AgCu [P3m1], (11-20) surface, 5.5 Å film / DFT-r2SCAN (remark: doubtful: it includes the strain energy of another functional's geometry) / γ_surf: 1.19 J m⁻²